Computed values

| crystal | symmetry | method | formation energy per atom [eV/atom] |
|---|---|---|---|
| Ga5FeMn4 | P4/mmm | r²SCAN | -0.20 |